With TM, we obtain for Ti2TaSn (P42/mmc) a density of states within about 0.4 eV of the Fermi energy of 1.390 states/eV per atom.